Calculated properties

ScHf7N10 (Pm, no. 6) by r2SCAN meta-GGA => bulk modulus K 189 GPa
LiCu3Sn2O6 (C2/m, no. 12) by r2SCAN meta-GGA => bulk modulus K 112 GPa
La4Si4O13 (P-1), (10-4) surface by r2SCAN meta-GGA => specific surface energy 1.02 J m⁻²
SrPdSe (Cmcm, no. 63) by HSE06 hybrid DFT => calculated VBM–CBM gap 0.89 eV
Sc2CoGa (Fm-3m), species: CH4 H2 by r2SCAN meta-GGA => energy release (−ΔE) on reactive uptake of CH4 3.61 eV per molecule, CH4 uptake by weight in the first reaction step 1.5 %, energy release (−ΔE) on reactive uptake of H2 1.77 eV per molecule, H2 uptake by weight in the first reaction step 0.61 %
RbTaNb2O8 (C2/c) by G0W0 from r2SCAN => calculated Eg^G₀W₀ 5.61 eV
Pd7Al13 (P3m1, no. 156) by r2SCAN meta-GGA => cell volume per atom 16.1 Å³ per atom
Bi8Ge6O23(O2) (P1, no. 1) by HSEsol => magnetic moment per atom 0.00 μ_B/atom
Mg9W12(OH)2S24Br16 (C2, no. 5), (001) slab by r2SCAN meta-GGA => specific surface energy 0.02 J m⁻²
LiTl2In3F12 (R-3m, no. 166) by r2SCAN meta-GGA => cell volume per atom 17.8 Å³ per atom
Mg10Sb2Te7 (C2, no. 5) by r2SCAN+rVV10 => cell volume per atom 32.5 Å³ per atom
SrCaMn2O6 (Pmn2_1, no. 31) by HSE06 hybrid DFT => calculated VBM–CBM gap 2.33 eV
BaPtSe3 (Pnma, no. 62) by r2SCAN meta-GGA => ρ 7.38 g/cm3, energy relative to competing phases 68 meV atom⁻¹, cohesive energy per atom 4.22 eV/atom
PbLu15Ti16O56 (Cm) by r2SCAN meta-GGA => cell volume per atom 11.6 Å³ per atom
holmium digallide (HoGa2) (Imma, no. 74), (112) slab by r2SCAN meta-GGA => H2 adsorption energy ΔE_ads in the molecular state from r2SCAN -0.26 eV
MgBe7Si8P16 (P-4), (111) surface by r2SCAN meta-GGA => specific surface energy 1.26 J m⁻²
Pt2AgCd (R-3m, no. 166) by r2SCAN+rVV10 => ρ 15.58 g/cm3, energy relative to competing phases 93 meV atom⁻¹, cohesive energy per atom 4.34 eV/atom, DOS(EF) 0.47 per eV per atom
MoTe (P6_3/m, no. 176), (52-70) slab by DFT-LDA => specific surface energy 0.05 J m⁻²
HfTaC2 (P6_3/mmc, no. 194) by r2SCAN meta-GGA => elongation of the Wulff polyhedron 1.23, flatness of the equilibrium crystal habit 1, fractional area of the dominant set of symmetry-equivalent faces on the Wulff polyhedron 32 %, average surface energy of the equilibrium crystal shape 2.61 J m⁻², formation energy E_f of 5 nm NPs -0.608 eV/atom, Wulff shape sphericity Ψ 0.95
SrPdSi (P2_13, no. 198) by r2SCAN meta-GGA => cell volume per atom 23.1 Å³ per atom
Na2Sr4(O2)5 (P2_1/c, no. 14) by r2SCAN meta-GGA => bulk modulus K 55 GPa
Mg30SiTe32 (Cm, no. 8) by r2SCAN+rVV10 => shear modulus 13 GPa, modulus of elasticity 34 GPa
RbCuGaAlS4 (C2/c, no. 15), substitutional P on the S site by the study of a defect (r2SCAN, against HSE06's band edges) => E_f(defect) at EF = (EV + EC)/2 for the most favorable chemical potentials 1.16 eV, acceptor-related emission peak energy 1.52 eV
La8Sc3Al4HfO24 (P4/m, no. 83) by r2SCAN meta-GGA => ρ 6.58 g/cm3, energy relative to competing phases 51 meV atom⁻¹, cohesive energy per atom 6.96 eV/atom, DOS(EF) 0.09 per eV per atom